DFT results

| Crystal | Symmetry | Case | Method | Mean lattice thermal conductivity in grains of 20 nm at 300 K by the Boltzmann equation in PBEsol, with one element's mass changed [W/(m K)] |
|---|---|---|---|---|
| AgAlTe2 | I-42d | temperature: 300, grain: 20, mass of: Ag, mass: 6.9 | Boltzmann equation in PBEsol, with Ag's mass set to 6.9 | 1.41 |